polar orthorhombic (Pca21) HfO2 with Mg on 6.25% of the cation sites and compensating vacancies on 3.12% of the O sites, (111) film at -2% biaxial strain, one quasi-random Hf30Mg2O62 cell, uniform polarization reversal with oxygen crossing the cation planes, through Pbcm
functional: r2SCAN+rVV10
volume per cation site (at the transition state): 32.01 Å³
calculated band gap (at the transition state): 4.0 eV

layered hexagonal (held flat) AlN with Mg on 25% of the cation sites and W on 8.33% of the cation sites, stress-free, one quasi-random Al32Mg12W4N48 cell
functional: r2SCAN+rVV10
volume per cation site: 20.97 Å³
c/a ratio: 1.239

(Zn, Hf) co-doped layered hexagonal AlN with 16.7% Zn and 16.7% Hf on the cation sites, layers held flat, εxx = εyy = -3% referred to the wurtzite phase's (0001) plane, one SQS realization, Al32Zn8Hf8N48
functional: r2SCAN+rVV10
volume per cation site: 21.17 Å³
c/a ratio: 1.614
mean in-plane stress (positive if tensile): -32.2 GPa

zb-ZnO:Y with Y on 12.5% of cation sites and compensating cation vacancies on 6.25%, σ = 0, single SQS configuration, Zn39Y6O48
functional: r2SCAN+rVV10
volume per cation site: 23.61 Å³

(Sr, Sn) co-doped layered hexagonal AlN with 8.33% Sr and 8.33% Sn on the cation sites, layers held flat, σ = 0, single SQS configuration, Al40Sr4Sn4N48
functional: r2SCAN+rVV10
volume per cation site: 21.80 Å³
c/a ratio: 1.286

antipolar Pbca-ZrO2 with 6.25% of the host cations replaced by barium and 3.12% of the oxygen sites left vacant to compensate, in-plane cell vectors of the polar phase's (111) plane scaled by -2% biaxial strain, own orientation of lowest energy, one special quasi-random Zr30Ba2O62 cell
functional: r2SCAN+rVV10
volume per cation site: 33.78 Å³
mean in-plane stress (positive if tensile): -5.6 GPa

wurtzite AlN with Sr on 12.5% of the cation sites and Hf on 12.5% of the cation sites, stress-free, one quasi-random Al36Sr6Hf6N48 cell
functional: r2SCAN+rVV10
volume per cation site: 23.92 Å³
c/a ratio: 1.578
mean internal parameter u: 0.3859